Calculated properties

Compound; Space group; Case; Functional; ΔE_sub [eV]
barium scandium iridium oxide (Ba₂ScIrO₆); Fm3̄m, #225; S replacing O (SO), 1 in 18; MACE-MPA-0 (machine-learned potential); 3.25